DFT results

Within r²SCAN, Eu3O4Cl (I-4m2) (remark: the magnetic order is undecided) is found to have a magnetic moment per atom of 2.25 μ_B/atom.
Within r²SCAN, LiBa3Tb8Pd4O20 (P1) (remark: 4f moments left out; the magnetic order is undecided) is found to have a magnetic moment per atom of 0.03 μ_B/atom.
α-molybdenum diboride (P6/mmm) was studied in r²SCAN, where its magnetic moment per atom equals 0.00 μ_B/atom.
Within PBE, CsThOs4P4 (P4/mmm) is found to have a magnetic moment per atom of 0.00 μ_B/atom.
Within r²SCAN+rVV10, BaMg2Pt (Cmcm) is found to have a magnetic moment per atom of 0.00 μ_B/atom.
ScAuSi (P-6m2) was studied in r²SCAN, where its magnetic moment per atom equals 0.00 μ_B/atom.
NbOBr2 (niobium oxide dibromide) (C2) was studied in r²SCAN+D4, where its magnetic moment per atom equals 0.00 μ_B/atom.
Within r²SCAN+D4, YHS (P213) is found to have a magnetic moment per atom of 0.00 μ_B/atom.